{"formula": "KAlTiO4", "sg": "P31c", "xc": "r2SCAN", "formation energy [eV/atom]": -3.05}
{"formula": "AuPS4", "sg": "P-1, no. 2", "xc": "PBE", "formation energy [eV/atom]": -0.19}
{"formula": "Li2MnAgP2", "sg": "P42/mcm", "xc": "r2SCAN", "formation energy [eV/atom]": -0.50}
{"formula": "CaRu2B2", "sg": "P2/m", "xc": "r2SCAN", "formation energy [eV/atom]": -0.31}